formula; space group; functional; Hill-averaged shear modulus GH [GPa]; aggregate Young's modulus Y (VRH) [GPa]; stiffness matrix element C11 [GPa]; stiffness matrix element C12 [GPa]; stiffness matrix element C13 [GPa]; stiffness matrix element C33 [GPa]
tetragonal intermetallic CaAgSn₂; No. 129; PET-MAD-S 1.6 (machine-learned potential); 11.26; 31.11; 65.82; 42.82; 31.07; 56.21
tetragonal intermetallic Zr₈NiPtGa₂; No. 89; MACE-MPA-0 (machine-learned potential); 37.43; 100.9; 164.0; 104.3; 78.54; 150.6